Calculated properties

compound  space group  system  theory  quasiparticle residue ZF at the Fermi surface in G₀W₀ starting from r2SCAN  reduction in band dispersion at EF by G₀W₀ corrections to r²SCAN [%]  occupied quasiparticle bandwidth from one-shot GW on r2SCAN [eV]
AlZr4C3  P6_3/mmc  start: r²SCAN  G0W0@r²SCAN  0.72  -3  6.98